solid W(C8H10O2)(CO)3 (C8H10O2 has SMILES COc1cccc(OC)c1), molecular crystal, space group Pnma, 8 formula units per primitive cell, hypothetical packing copied from the Cr analogue by r²SCAN-D4//rev-vdW-DF2 (remark: the same calculation in rev-vdW-DF2 missed its lab check on differences between like compounds) -> sublimation energy at 0 K without ZPE 128.4 kJ mol⁻¹, estimated sublimation enthalpy ΔH_sub at 298 K (static ΔE_sub − 2RT) 123.5 kJ mol⁻¹, van der Waals (D4) contribution to the static-lattice sublimation energy 60.1 kJ mol⁻¹
SiH3Cl* → SiH2Cl* + H* elementary reaction on Si-terminated IrSi ((011) facet, axes b < a < c) with an Ir precoverage of 19.1 per nm², 1.57 nm² cell by harmonic transition-state theory on rev-vdW-DF2 (remark: this method missed its lab check on clean surfaces' barriers; the saddle is mainly another motion than the bond's breaking) -> log10 of the reactive sticking coefficient at 300 °C -0.1
reaction Ir(EtCp)(chd)* → Ir(EtCp)* + chd* on Ir(100), chd: 1,3-cyclohexadiene by RPBE//rev-vdW-DF2 (remark: a much lower path may exist; DFT didn't follow the whole path) -> ETS − E(gas-phase reactant) 3.81 eV
bare NiAl(110), ordered monolayer of the sulfonic acid C18H38O3S (R-SO3H → RSO3* + ½ H2, R = octadecyl), 3.46 molecules per nm², 2 per cell by rev-vdW-DF2 (remark: this kind of calculation missed its lab check) -> monolayer thickness d between the uppermost atoms of the uncoated substrate and of the molecules, neglecting H 16.9 Å
Sn_Zn defect near the interface between amorphous Al2O3 and the amorphous InGaZn4O7 beneath it, 1.4 Å into the amorphous InGaZn4O7 from interface 2, at a site bonded to 4 O by HISS (remark: one site in one model; the glass itself may hold the carrier; includes a wider rearrangement of the stack; not converged with the cell's size; the same calculation in HSE06 missed its lab check) -> thermodynamic transition level ε(+2/0) relative to the valence band maximum of amorphous InGaZn4O7 2.83 eV
the reaction Rh(C2H4)2(acac)* → Rh(C2H4)(acac)* + C2H4* on Rh(111) precovered with 5.7 NH per nm², 1.57 nm² cell, acac: acetylacetonate by rev-vdW-DF2 (remark: this method missed its lab check on clean surfaces' barriers; the barrier may be far too high, as the path may not begin at the reactant's lowest pose; DFT didn't follow the whole path) -> transition-state energy relative to the adsorbed reactant 1.26 eV
ZrHfO4 (Pc, No. 7), vacant O site complexed with Hf-site Y (VO–YHf), polar orthorhombic phase, Hf and Zr in alternate (001) planes, charge 0, spin 1/2, on the O site with 2 Hf and 1 Zr at a mean 2.11 Å, about C1 symmetry, nucleus: Hf with 6 O at 2.02 to 2.22 Å, 3.6 Å from the atom with the most spin by r²SCAN on HSE06 geometries -> ∫(ρ↑ − ρ↓) dV over the atom's Voronoi cell 0.144 electrons
amorphous In-Zn oxide (In:Zn = 5:1), O atom (bonded to 3 In and 1 Zn at 2.01 to 2.31 Å), defect-free, quenched sample 3 by r²SCAN (remark: such values missed their lab check; a learned potential made the glass) -> electric quadrupole coupling constant C_Q of the O-17 nucleus -1.78 MHz, EFG asymmetry parameter η 0.68